individual Mg atom on the (110) surface of Cu by transition-state theory on RPBE with r2SCAN+rVV10's prefactor (remark: the same calculation in r2SCAN+rVV10 missed its lab check on barriers; the prefactor is assumed, and may be tenfold off) => surface exchange rate per path for the adatom at 25 °C 9.1e+08 s⁻¹, surface exchange rate per path for the adatom at 100 °C 4.5e+09 s⁻¹, surface exchange rate per path for the adatom at 250 °C 2.8e+10 s⁻¹, surface exchange rate per path for the adatom at 400 °C 7.8e+10 s⁻¹
adsorbed Mo monomer on compressively strained Al(111) (1.5%, biaxial) by transition-state theory on PBEsol with r2SCAN+rVV10's prefactor (remark: not checked against measurements; the search for paths was incomplete; a saddle lies slightly off the traced path; functionals disagree on its spin; the prefactor is assumed, and may be tenfold off) => surface exchange rate per path for the adatom at 25 °C 720 s⁻¹, surface exchange rate per path for the adatom at 100 °C 63000 s⁻¹, surface exchange rate per path for the adatom at 250 °C 1e+07 s⁻¹, surface exchange rate per path for the adatom at 400 °C 1.7e+08 s⁻¹
individual Mn atom on the (111) surface of Au by transition-state theory on PBEsol with r2SCAN+rVV10's prefactor (remark: the same calculation in r2SCAN+rVV10 missed its lab check on barriers; the prefactor is assumed, and may be tenfold off) => surface exchange rate per path for the adatom at 25 °C 0.77 s⁻¹, surface exchange rate per path for the adatom at 100 °C 250 s⁻¹, surface exchange rate per path for the adatom at 250 °C 180000 s⁻¹, surface exchange rate per path for the adatom at 400 °C 7e+06 s⁻¹